Relaxed structures from a DFT study of Te on P's site at the In core of the 30° Shockley partial in InP (F-43m)

They can include metastable forms and reference structures, such as a clean host or a free molecule. Learned potentials proposed many of the starting structures, and made any amorphous part.

The defect in the dipole's cell (In288P287Te, charge +1), relaxed in r2SCAN:
576
Lattice="22.3452 -20.4671 0.9988 21.172 20.4671 -0.9253 0 0 16.707" pbc="T T T"
P 13.016 9.771 -0.39
In 27.545 7.223 -0.256
P 27.512 9.778 -0.256
In 15.444 10.619 -0.268
In 29.907 10.643 -0.34
P 17.895 6.386 -0.227
P 25.14 6.376 -0.197
In 20.314 7.226 -0.192
P 20.286 9.781 -0.205
In 22.7 10.628 -0.201
P 15.476 13.183 -0.236
P 22.702 13.184 -0.158
In 17.904 14.034 -0.162
In 25.108 14.036 -0.196
In 25.211 3.822 -0.137
P 25.135 16.591 -0.11
In 15.857 0.439 0.032
In 22.93 0.416 0.02
P 17.999 16.591 -0.046
In 20.417 17.471 -0.042
P 13.521 -0.482 0.139
In 27.962 -2.976 0.245
In 13.547 -3.037 0.293
P 30.524 -7.237 0.398
P 32.987 -3.746 0.397
In 11.176 -6.569 0.485
In 32.936 -6.334 0.498
P 11.226 -4.054 0.495
P 8.737 -7.283 0.622
In 6.351 -3.006 0.741
In 35.432 -2.901 0.877
P 6.398 -0.443 0.876
In 4.066 0.47 0.998
P 42.977 -0.438 1.107
In 40.587 0.43 1.18
P 4.41 3.004 1.248
P 35.626 -0.376 1.28
In 6.862 3.831 1.307
P 6.923 6.389 1.422
In 35.928 3.896 1.525
P 9.978 -0.64 1.632
P 35.969 6.444 1.56
In 9.361 7.2 1.618
P 11.893 2.918 1.718
P 33.522 3.133 1.689
In 31.145 7.288 1.702
P 31.13 9.833 1.731
In 11.796 10.666 1.668
In 14.304 3.819 1.845
P 14.248 6.376 1.768
P 28.758 6.396 1.828
P 16.659 9.782 1.831
In 26.311 10.629 1.839
In 28.816 3.841 1.892
P 21.523 6.376 1.902
In 16.672 7.223 1.853
In 23.934 7.224 1.892
P 23.904 9.78 1.884
In 19.08 10.628 1.885
P 19.099 13.186 1.929
P 26.307 13.184 1.877
In 21.514 14.042 1.941
P 31.264 -0.45 1.971
P 19.18 2.975 1.951
P 26.422 2.974 1.954
In 21.592 3.822 1.965
P 21.582 16.6 2.043
In 23.99 17.469 2.007
P 24.165 -0.44 2.105
In 12.246 0.407 2.143
In 19.34 0.426 2.13
In 26.561 0.422 2.068
P 16.942 -0.43 2.182
P 19.537 -17.479 2.303
In 21.943 -16.616 2.254
P 22.008 -14.059 2.337
In 24.423 -13.211 2.343
In 21.989 -6.393 2.339
P 21.917 -3.839 2.261
In 17.096 -2.983 2.296
In 24.324 -2.99 2.269
In 33.507 0.67 2.332
In 17.201 -13.19 2.4
P 24.444 -10.652 2.372
P 17.2 -10.637 2.428
In 19.608 -9.794 2.377
In 26.863 -9.81 2.418
P 19.579 -7.239 2.358
P 26.852 -7.249 2.384
In 14.75 -6.406 2.448
P 14.704 -3.849 2.408
P 29.226 -3.838 2.35
In 31.643 -2.946 2.41
In 29.269 -6.396 2.464
In 9.965 -3.105 2.478
P 31.729 -10.689 2.563
In 12.374 -9.819 2.567
P 12.355 -7.27 2.61
P 34.167 -7.222 2.603
In 7.535 -6.436 2.719
In 36.602 -6.4 2.834
P 7.563 -3.886 2.778
In 7.83 0.428 2.804
P 36.667 -3.839 2.934
In 39.118 -3.003 3.03
P 2.983 -0.438 3.106
P 39.374 -0.455 3.242
In 0.597 0.438 3.169
In 36.986 0.382 3.357
P 8.138 2.929 3.378
P 37.101 2.963 3.574
In 10.595 3.721 3.746
P 10.587 6.307 3.728
In 34.772 7.273 3.666
In 32.377 3.993 3.805
P 32.343 6.518 3.795
In 13.003 7.208 3.834
P 13.009 9.784 3.773
In 29.926 10.658 3.832
In 27.55 7.247 3.915
P 27.522 9.8 3.919
In 15.434 10.635 3.905
P 15.458 13.201 3.934
P 15.527 2.965 3.968
P 30.032 2.975 3.959
In 17.953 3.814 4.026
In 25.209 3.828 4.033
P 17.89 6.372 3.952
P 25.149 6.383 3.977
In 20.309 7.219 3.987
P 20.291 9.777 3.972
In 22.705 10.631 3.977
P 22.72 13.19 4.017
In 17.886 14.041 4.016
In 25.129 14.051 3.981
In 30.113 0.398 4.093
P 22.809 2.972 4.06
P 17.95 16.599 4.122
P 25.201 16.612 4.064
In 20.373 17.466 4.132
P 20.573 -0.438 4.203
P 27.725 -0.448 4.188
In 15.659 0.421 4.235
In 22.963 0.422 4.182
P 23.136 -17.472 4.34
In 25.556 -16.612 4.344
In 20.705 -2.989 4.341
In 18.322 -16.625 4.399
P 25.63 -14.055 4.435
In 20.797 -13.208 4.431
P 23.202 -7.245 4.434
In 18.373 -6.396 4.449
P 18.308 -3.843 4.378
P 25.553 -3.847 4.371
In 27.967 -2.99 4.407
P 13.22 -0.438 4.369
P 18.389 -14.063 4.475
In 28.054 -13.212 4.502
P 20.811 -10.649 4.463
P 28.091 -10.648 4.517
In 15.999 -9.799 4.527
In 23.224 -9.802 4.457
P 15.972 -7.248 4.519
In 25.618 -6.403 4.459
P 33.001 -3.734 4.527
In 13.474 -2.989 4.476
P 13.6 -10.653 4.623
In 30.516 -9.801 4.629
P 30.532 -7.225 4.565
In 11.114 -6.36 4.672
In 32.951 -6.319 4.659
P 11.058 -3.769 4.689
P 8.733 -7.257 4.798
In 6.443 -2.999 4.909
In 35.465 -2.963 5.031
P 6.745 -0.44 4.998
In 4.302 0.428 5.138
In 33.592 0.66 5.129
P 42.888 -0.442 5.295
In 40.5 0.431 5.375
P 4.45 2.983 5.414
P 35.838 -0.466 5.486
In 6.887 3.815 5.464
P 6.935 6.378 5.584
In 35.952 3.901 5.677
P 35.977 6.447 5.741
In 9.366 7.2 5.785
In 11.796 10.668 5.837
P 11.842 2.884 5.925
P 33.564 3.108 5.861
P 14.234 6.353 5.941
In 31.138 7.3 5.901
P 31.127 9.842 5.914
In 14.274 3.788 6.03
In 28.802 3.849 6.017
P 28.752 6.403 5.996
In 16.659 7.213 6.026
P 16.654 9.776 5.997
In 26.311 10.622 6.018
P 19.189 2.974 6.126
P 26.411 2.976 6.124
In 21.599 3.821 6.142
P 21.527 6.375 6.079
In 23.937 7.221 6.066
P 23.904 9.776 6.061
In 19.077 10.623 6.056
P 19.1 13.182 6.093
P 26.301 13.175 6.062
In 21.516 14.042 6.109
P 31.461 -0.373 6.168
P 21.587 16.601 6.193
In 23.995 17.479 6.158
P 16.965 -0.439 6.28
P 24.135 -0.444 6.293
In 19.358 0.424 6.266
In 26.52 0.424 6.256
In 21.926 -16.614 6.431
P 21.906 -3.842 6.442
In 24.31 -2.993 6.434
P 19.516 -17.479 6.477
P 22.001 -14.057 6.514
In 24.415 -13.201 6.52
P 24.444 -10.643 6.548
P 19.576 -7.239 6.542
In 21.985 -6.396 6.519
P 14.707 -3.858 6.535
P 29.247 -3.815 6.516
In 17.097 -2.991 6.454
In 31.666 -2.899 6.516
In 17.207 -13.187 6.575
P 17.201 -10.635 6.612
In 19.608 -9.794 6.557
In 26.865 -9.801 6.595
P 26.86 -7.239 6.558
In 14.756 -6.413 6.606
In 29.279 -6.379 6.625
In 12.103 0.399 6.564
P 31.73 -10.689 6.733
In 12.373 -9.822 6.703
P 12.358 -7.275 6.699
P 34.164 -7.221 6.776
In 7.529 -6.452 6.907
In 9.929 -3.104 6.919
In 36.598 -6.403 7.022
P 7.531 -3.905 7.001
P 36.649 -3.844 7.141
In 39.093 -2.989 7.212
P 3.013 -0.427 7.19
In 7.685 0.445 7.232
In 0.619 0.438 7.278
P 39.315 -0.439 7.466
In 36.928 0.463 7.598
P 8.093 2.964 7.58
P 9.934 -0.631 7.744
P 37.101 3.014 7.76
In 34.76 7.287 7.839
In 10.562 3.739 7.942
P 10.577 6.318 7.905
P 13.017 9.773 7.933
In 32.365 3.908 7.952
P 32.353 6.459 7.962
In 13.001 7.2 8.006
In 29.908 10.642 8.014
P 15.555 2.973 8.141
P 29.988 3.031 8.117
P 17.896 6.386 8.125
In 27.547 7.221 8.098
P 20.286 9.781 8.149
P 27.513 9.776 8.099
In 15.442 10.626 8.079
P 15.473 13.191 8.107
In 30.141 0.495 8.165
P 22.809 2.967 8.242
In 17.967 3.834 8.196
In 25.213 3.822 8.214
P 25.141 6.375 8.158
In 20.315 7.226 8.162
In 22.7 10.628 8.153
P 22.703 13.184 8.194
In 17.902 14.037 8.183
In 25.108 14.036 8.158
P 25.135 16.591 8.242
P 27.766 -0.429 8.327
P 17.992 16.595 8.265
In 20.413 17.472 8.296
P 20.529 -0.434 8.39
In 15.858 0.439 8.386
In 22.931 0.415 8.371
P 23.143 -17.473 8.502
In 25.565 -16.615 8.5
P 25.534 -3.846 8.536
In 20.693 -2.985 8.521
In 27.93 -2.975 8.54
P 13.522 -0.482 8.493
In 18.334 -16.614 8.582
P 25.633 -14.058 8.6
In 20.8 -13.205 8.61
P 20.815 -10.648 8.64
In 23.226 -9.802 8.635
P 23.207 -7.245 8.61
In 18.36 -6.391 8.628
In 25.622 -6.402 8.631
P 18.289 -3.834 8.559
In 13.548 -3.037 8.648
P 18.393 -14.056 8.654
In 28.06 -13.227 8.667
P 28.09 -10.66 8.69
In 15.984 -9.794 8.705
P 15.953 -7.238 8.701
P 30.524 -7.237 8.733
P 32.986 -3.743 8.66
P 13.573 -10.625 8.8
In 30.516 -9.816 8.802
In 11.177 -6.569 8.84
In 32.934 -6.33 8.825
P 11.227 -4.054 8.85
P 8.737 -7.284 8.976
In 6.351 -3.007 9.094
In 35.425 -2.903 9.208
P 6.398 -0.443 9.228
In 4.065 0.468 9.349
P 42.973 -0.438 9.455
In 40.583 0.431 9.52
P 35.631 -0.381 9.637
P 4.41 3.003 9.601
In 6.861 3.829 9.66
P 6.922 6.386 9.774
In 35.927 3.9 9.866
P 35.968 6.446 9.911
P 9.978 -0.64 9.986
P 33.523 3.132 10.045
In 9.36 7.194 9.969
In 11.808 10.631 10.001
P 11.893 2.919 10.071
P 14.247 6.378 10.116
In 31.146 7.287 10.057
P 31.13 9.832 10.086
In 14.303 3.82 10.196
In 28.82 3.833 10.242
P 28.761 6.391 10.182
In 16.671 7.223 10.204
In 23.935 7.224 10.246
P 16.658 9.783 10.178
P 23.904 9.779 10.238
In 19.079 10.63 10.236
In 26.312 10.628 10.194
P 26.306 13.183 10.231
P 31.232 -0.363 10.301
P 19.181 2.975 10.305
P 26.423 2.974 10.308
In 21.593 3.822 10.319
P 21.524 6.376 10.257
P 19.098 13.189 10.276
In 21.514 14.044 10.292
In 31.45 -2.861 10.444
In 26.561 0.423 10.412
P 21.575 16.602 10.386
In 23.986 17.469 10.357
P 16.943 -0.429 10.537
P 24.167 -0.441 10.458
In 12.246 0.407 10.496
In 19.342 0.426 10.484
In 21.942 -16.617 10.604
P 21.919 -3.839 10.615
In 24.327 -2.99 10.62
P 19.535 -17.479 10.651
P 22.006 -14.06 10.689
In 24.421 -13.214 10.695
P 24.439 -10.655 10.725
In 19.608 -9.793 10.729
P 26.845 -7.255 10.736
P 19.58 -7.238 10.711
In 21.99 -6.393 10.692
P 29.138 -3.857 10.675
In 17.098 -2.982 10.652
In 33.519 0.665 10.675
In 17.201 -13.189 10.751
P 17.2 -10.636 10.78
In 26.858 -9.816 10.767
In 14.75 -6.406 10.802
In 29.266 -6.418 10.791
P 14.706 -3.849 10.762
In 9.964 -3.105 10.832
P 31.728 -10.694 10.913
In 12.374 -9.819 10.922
P 34.187 -7.253 10.922
P 12.356 -7.269 10.965
In 7.534 -6.436 11.072
P 7.562 -3.885 11.132
In 36.62 -6.411 11.192
In 7.829 0.427 11.158
P 36.71 -3.843 11.256
In 39.163 -3.004 11.356
P 2.981 -0.439 11.457
In 0.595 0.437 11.518
P 39.388 -0.455 11.592
In 37.013 0.413 11.686
P 8.137 2.928 11.732
P 37.107 2.983 11.919
In 34.774 7.272 12.019
In 10.594 3.719 12.099
P 10.585 6.304 12.081
P 13.01 9.777 12.126
In 32.383 3.991 12.163
P 32.345 6.516 12.15
In 13.004 7.2 12.187
In 29.925 10.658 12.186
P 15.526 2.967 12.322
P 30.034 2.978 12.319
P 17.888 6.373 12.305
P 25.15 6.381 12.331
In 20.308 7.221 12.34
In 27.553 7.241 12.27
P 20.289 9.779 12.325
P 27.523 9.795 12.273
In 15.437 10.622 12.258
In 22.703 10.633 12.33
P 15.471 13.19 12.287
In 25.128 14.051 12.334
P 22.811 2.971 12.415
In 17.952 3.815 12.378
In 25.211 3.826 12.389
P 22.718 13.192 12.37
In 17.899 14.042 12.369
P 25.196 16.613 12.417
P 27.718 -0.441 12.546
In 22.968 0.421 12.538
In 30.098 0.406 12.469
P 17.959 16.601 12.474
In 20.382 17.466 12.485
P 20.577 -0.438 12.558
In 15.658 0.422 12.588
P 23.133 -17.474 12.692
In 18.331 -16.617 12.748
In 25.553 -16.617 12.696
P 18.313 -3.842 12.732
P 25.552 -3.847 12.729
In 20.711 -2.989 12.698
P 13.22 -0.437 12.722
P 18.392 -14.058 12.827
P 25.624 -14.061 12.789
In 20.8 -13.206 12.784
P 20.812 -10.647 12.816
In 23.225 -9.801 12.811
P 23.204 -7.243 12.788
In 18.374 -6.396 12.803
In 25.62 -6.404 12.815
Te 33.016 -3.707 12.833
In 13.474 -2.989 12.829
In 27.958 -2.974 12.772
In 28.048 -13.226 12.855
P 28.073 -10.664 12.87
In 16 -9.799 12.881
P 30.49 -7.261 12.921
P 15.973 -7.248 12.873
P 13.601 -10.654 12.977
In 30.498 -9.842 12.983
In 32.951 -6.592 13.025
In 11.114 -6.36 13.026
P 11.057 -3.769 13.043
P 8.732 -7.257 13.152
In 6.439 -3 13.262
In 35.786 -2.889 13.427
P 6.743 -0.44 13.352
In 4.3 0.427 13.492
In 33.592 0.645 13.474
P 42.893 -0.443 13.649
In 40.509 0.435 13.729
P 35.883 -0.402 13.842
P 4.448 2.981 13.767
In 6.886 3.811 13.818
P 6.932 6.374 13.939
In 35.956 3.898 14.033
P 35.977 6.445 14.095
In 9.364 7.192 14.141
P 33.57 3.094 14.216
In 11.805 10.626 14.212
P 11.841 2.884 14.279
P 14.232 6.354 14.299
In 31.138 7.3 14.255
P 31.127 9.842 14.267
In 14.273 3.789 14.385
In 28.806 3.843 14.383
P 21.526 6.376 14.432
P 28.754 6.398 14.353
In 16.659 7.21 14.38
In 23.936 7.222 14.419
P 16.653 9.773 14.354
P 23.902 9.777 14.414
In 19.076 10.623 14.411
In 26.31 10.622 14.37
P 26.299 13.176 14.414
P 19.188 2.974 14.479
P 26.413 2.974 14.482
In 21.598 3.821 14.495
P 19.101 13.183 14.451
In 21.517 14.044 14.464
In 23.993 17.479 14.514
P 16.965 -0.439 14.633
P 31.457 -0.346 14.553
In 19.358 0.425 14.619
In 26.523 0.424 14.626
P 21.584 16.602 14.553
P 24.139 -0.445 14.651
P 19.517 -17.475 14.83
In 21.928 -16.613 14.785
P 21.916 -3.841 14.8
In 17.097 -2.99 14.807
In 24.323 -2.993 14.802
P 22.001 -14.056 14.868
In 17.208 -13.187 14.929
In 24.414 -13.201 14.874
P 24.443 -10.643 14.902
In 19.609 -9.793 14.911
P 19.578 -7.238 14.896
P 26.86 -7.239 14.915
In 21.988 -6.395 14.874
P 14.707 -3.859 14.888
P 29.222 -3.824 14.888
In 12.102 0.399 14.917
P 17.202 -10.635 14.966
In 26.863 -9.803 14.953
In 14.756 -6.413 14.959
In 29.281 -6.391 15.007
P 31.728 -10.697 15.091
In 12.374 -9.824 15.057
P 12.358 -7.276 15.053
In 31.572 -2.823 15.115
P 34.182 -7.26 15.172
In 7.528 -6.452 15.261
In 9.927 -3.104 15.272
In 36.622 -6.427 15.375
P 7.529 -3.905 15.354
P 3.013 -0.427 15.546
P 36.717 -3.869 15.559
In 39.152 -2.992 15.597
In 0.62 0.439 15.635
In 7.684 0.444 15.586
P 39.334 -0.438 15.824
P 8.092 2.963 15.935
In 36.957 0.482 15.983
P 9.933 -0.631 16.097
P 37.11 3.029 16.122
In 34.761 7.284 16.195
In 10.562 3.738 16.297
In 32.368 3.906 16.305
P 10.576 6.317 16.263
P 32.354 6.458 16.313
In 13.001 7.198 16.37
P 15.554 2.973 16.494
P 29.993 3.026 16.486
In 17.966 3.834 16.549
In 30.153 0.49 16.584
P 22.808 2.968 16.595
P 20.528 -0.433 16.743
P 27.774 -0.432 16.694
P 23.142 -17.473 16.857
In 18.343 -16.608 16.94
In 25.564 -16.615 16.855
P 18.289 -3.835 16.911
P 25.555 -3.841 16.905
In 20.693 -2.985 16.874
P 18.396 -14.051 17.009
P 25.632 -14.058 16.954
In 20.803 -13.202 16.965
In 28.06 -13.227 17.022
P 28.09 -10.659 17.045
P 20.817 -10.645 16.994
In 23.229 -9.799 16.991
P 23.21 -7.242 16.965
In 18.36 -6.391 16.981
In 25.625 -6.398 16.992
In 15.984 -9.794 17.059
P 15.953 -7.238 17.054
P 13.574 -10.628 17.154
In 30.515 -9.816 17.161
